Simulation summary

We ran AFQMC on cohesion (with the RPA's size correction) on rock-salt BaTe (Fm-3m) and found that its AFQMC cohesive energy is 4.233 eV/atom and its fraction of the cohesive energy due to electron correlation is 29 %. Measurements on BaTe (Fm-3m) find a cohesive energy of 707 kJ/mol (heats of formation). When Hf2Ta2Al3(10-13) surface (P6/mmm) is calculated with r2SCAN meta-GGA, the surface energy is 2.4 J/m2. When Sr2CoRuO6 (C2/m) is calculated with r2SCAN+U, the modulus of elasticity in shear is 72 GPa and the modulus of elasticity is 188 GPa. When rock-salt GaP (Fm-3m) is calculated with r2SCAN meta-GGA, the net spin moment is 0.0 μB/atom. We ran r2SCAN+U on Magnéli phase V5O9 (P-1) and found that its modulus of elasticity in shear is 91 GPa and its modulus of elasticity is 236 GPa. We ran HSE06, with r2SCAN's spin-orbit correction on BaMgPF (P4/nmm) and found that its theoretical energy gap of the cell's light-absorbing material is 2.44 eV. We ran r2SCAN+U on Ba3NiO4 (R-3) and found that its maximum local moment m_max is 1.47 μ_B, its saturation magnetization is 0.00 T and its min(E_non-FM) − E_FM is -1 meV per magnetic atom. We ran r2SCAN meta-GGA on C15 SrAl2(311) surface and found that its work function Φ is 3.0 eV. When AuBe5-type HfNi5 is calculated with r2SCAN, at 300 K with vibrations, the r2SCAN volume at 300 K including vibrational effects is 12.21 A^3/atom. When LiZrGe (P4/nmm) is calculated with r2SCAN meta-GGA, the density is 5.38 g/cc, the energy relative to competing phases is 7 meV per atom, the crystal binding energy relative to isolated atoms is 4.38 eV/atom and the density of states at the Fermi level is 0.48 per eV per atom. When AgZnGaS3 (Cm) is calculated with r2SCAN meta-GGA, the net spin moment is 0.0 μB/atom. When vivianite (Fe3(PO4)2·8H2O) is calculated with the RPA on the spins' coupling (on r2SCAN+U's orbitals) (remark: too small to rank the orders), the RPA energy difference ΔE = E(AFM) − E(FM) is -3 meV per magnetic atom. When Zr4MnCu (I422) (ISPIN = 1) is calculated with r2SCAN meta-GGA, the formation energy from the elements is 0.0 eV/atom. We ran r2SCAN+rVV10 on Pb4Te3Se (P2/c) and found that its net spin moment is 0.0 μB/atom. We ran r2SCAN+U on HfV2O6 (Pbcn) and found that its modulus of elasticity in shear is 94 GPa and its modulus of elasticity is 241 GPa. When Mg2C (Fm-3m) is calculated with the RPA on formation and cohesion (on r2SCAN's orbitals), the E_coh (RPA) is 3.20 eV/atom and the RPA formation energy is 0.08 eV/atom.